Simulation summary

FeTeS (Pmn21, no. 31), +2.25% shear strain between [001] and [100] by PBEsol => total energy per atom referenced to zero strain 1.867 meV atom⁻¹, shear component of the stress tensor 1.601 GPa
MgZn2O3 (Imm2), -2.4% uniaxial strain along [001] by vdW-DF2 => total energy per atom referenced to zero strain 1.359 meV atom⁻¹, σ (uniaxial, tension positive) -1.275 GPa
Sc3In3GaN7 (R3m, no. 160), +2.25% biaxial strain in the (0001) plane by PET-OMAD-S (machine-learned potential) => total energy per atom referenced to zero strain 14.96 meV atom⁻¹, average in-plane normal stress (+ tensile, − compressive) 8.854 GPa
Cu2NiO4 (Imma), -1.5% biaxial strain in the (001) plane by MACE-MPA-0 (machine-learned potential) (remark: doubtful: it relaxed to a cell whose proportions differ from the given one's by over 8%) => total energy per atom referenced to zero strain 1.866 meV atom⁻¹, average in-plane normal stress (+ tensile, − compressive) -2.002 GPa
HfO2 (P42/nmc), -3% biaxial strain in the (001) plane, other dimensions held by PBEsol => total energy per atom referenced to zero strain 43.14 meV atom⁻¹, average in-plane normal stress (+ tensile, − compressive) -22.26 GPa
Ga2AlP3 (P3m1), -2.4% uniaxial strain along [1-100] by PBE => total energy per atom referenced to zero strain 4.877 meV atom⁻¹, σ (uniaxial, tension positive) -3.047 GPa
HgZn3S3Te (Cm, no. 8), +1.5% uniaxial strain along [001] by MACE-MPA-0 (machine-learned potential) => total energy per atom referenced to zero strain 0.776 meV atom⁻¹, σ (uniaxial, tension positive) 0.687 GPa
Ni9Sn2Sb (I4/mmm, no. 139), +3% uniaxial strain along [100] by r2SCAN => total energy per atom referenced to zero strain 4.662 meV atom⁻¹, σ (uniaxial, tension positive) 3.810 GPa